Simulation summary

When the gas-phase dissociative electron attachment e⁻ + SeMe(NiPr2) → Se(NiPr2)⁻ + CH3 is calculated with PBE0-D3(BJ)//ωB97X-D3(BJ) (remark: not checked against measurements), the thermodynamic threshold (T = 0 K) is 0.86 eV.
We ran B2GP-PLYP-D3(BJ)//ωB97X-D3(BJ) on gas-phase DEA of Mn(OH)(Me-amd) giving the Mn(OH)⁻ anion and a neutral Me-amd radical (Me-amd: N,N'-dimethylacetamidinato) (remark: not checked against measurements) and found that its thermodynamic threshold (T = 0 K) is 3.04 eV.
We ran PBE0-D3(BJ)//ωB97X-D3(BJ) on the gas-phase dissociative ionization e⁻ + MgCp(CF3) → Mg(CF3)⁺ + Cp + 2 e⁻ (remark: not checked against measurements) and found that its thermodynamic threshold (T = 0 K) is 11.06 eV.
We ran PBE0-D3(BJ)//ωB97X-D3(BJ) on the gas-phase dissociative ionization e⁻ + YH(OiPr)2 → YH(OiPr) + OiPr⁺ (rearranged) + 2 e⁻ (remark: not checked against measurements) and found that its thermodynamic threshold (T = 0 K) is 10.42 eV.